DFT results

Ba3SrMo4O16 (space group P1, No. 1), (010) biaxial strain, ε∥ = +1.5%, ε⊥ = 0
functional: r²SCAN
mean nearest-neighbour distance: 1.931 Å
shortest Sr nearest-neighbour distance: 2.664 Å
d_max from Sr to its first coordination shell: 2.712 Å

NbC (niobium carbide) (space group P63/mmc, No. 194), same cell size and shape as NbN
functional: r²SCAN
mean nearest-neighbour distance: 2.193 Å
⟨dNN⟩ (C site, 6-fold coordination): 2.223 Å